crystal	symmetry	case	functional	remark	result
O₈Si₃Ti	R3m	+2.25% shear strain between [0001] and [1-100]	PBE	-	calculated direct gap E_g,dir 4.404 eV
indium bismuthide	Immm	-1% uniaxial strain along [100]	PBEsol	-	maximum distance from In to its first-shell neighbors 3.296 Å; average lateral strain 0.194 %
BaSr2Ti3O9	P-3m1	+2% biaxial strain in the (11-20) plane, other dimensions held	PBEsol	-	calculated direct gap E_g,dir 1.929 eV
NbV2MoS6	R3	+1% biaxial strain in the (0001) plane	BLYP	doubtful: it relaxed to a cell whose proportions differ from the given one's by over 8%	D(E) averaged from about 0.2 eV below to about 0.2 eV above E_F 0.645 states/eV per atom; degree of spin polarisation around E_F 46.12 %; highest spin moment of any atom 1.938 μB; energy difference ΔE with respect to the unstrained lattice 0.341 meV per atom; mean in-plane stress σ_∥ (positive = tensile) 0.679 GPa
Ge₅S₃Se₂	Imm2	-	MACE-MPA-0 (machine-learned potential)	-	formation energy from the elements -0.21 eV per atom
MgSiSb2	Pna21	-	TPSS	-	formation energy from the elements -0.04 eV per atom
CsKH6HfO6	R3	-	PBEsol	doubtful: it relaxed to a cell whose proportions differ from the given one's by over 8%	cell volume per atom 11.4 A^3/atom
GeSnO3	Amm2	on the lattice of GeTiO3	PBE	-	⟨d_NN⟩ 1.956 Å; average distance from the Sn site to its 4 nearest neighbors 1.965 Å
In₂GaAlN₄ (indium gallium aluminum nitride)	Pm	-1% uniaxial strain along [010]	GFN1-xTB (tight binding)	-	cell volume per atom 14.9 A^3/atom
NbMoNi₄Al₂ intermetallic	P4/mmm	+1.5% shear strain between [001] and [100]	PBE	-	D(E) averaged from about 0.2 eV below to about 0.2 eV above E_F 0.601 states/eV per atom
GeNiPdSi	Pm	-	PBE	-	formation energy from the elements -0.39 eV per atom
Sc2LaAlO6	R3	-	PBEsol	-	cell volume per atom 11.9 A^3/atom